DFT (PBE) gives CaGdMg$_{2}$ (space group Fm$\bar{3}$m) a maximum atomic magnetic moment μ$_{max}$ of 7.21 μ_B, a saturation magnetisation μ_0M_s of 0.00 T, a magnitude of the spin polarization at the Fermi level of 0.0 % and an energy gain of the FM state over the most stable alternative spin configuration of -40 meV per magnetic atom.